Calculated properties

Crystal	Space group	Case	Method	Result	experiment
wurtzite GaAs	#186	-	GFN1-xTB (tight binding)	second-order elastic constant C44 21.20 GPa; ν_VRH 0.277; empirically estimated Vickers hardness 4.241 GPa; longitudinal sound speed in the polycrystalline material 4.270 km/s; isotropic aggregate VS 2.372 km/s; θD^el 272.5 K	GaAs (F-43m): Poisson's ratio 0.24, longitudinal speed of sound 5.15 km/s (acoustic velocity for backward Brillouin scattering), transverse speed of sound 3.35 km/s (300 K); GaAs (cubic, F-43m): Knoop hardness 750 kgf/mm² (298 K); GaAs (zincblende, F-43m): Debye temperature 344 K (300 K)
LaYPt4Si4	Cmmm	+0.5% uniaxial strain along [100]	DFT-r2SCAN	DOS within ~0.2 eV of EF 0.333 states/eV per atom; strain energy per atom 0.039 meV per atom; stress along the uniaxial loading direction (positive for tension) 0.336 GPa	-
orthorhombic ordered Ba0.5Ca0.5HfO3	#38	-	DFT-PBE	CBM effective mass 0.63 m_e	-
cubic PbCdCs2Br6	#225	+1% biaxial strain parallel to (001)	DFT-HSE06	calculated VBM–CBM gap 2.60 eV	-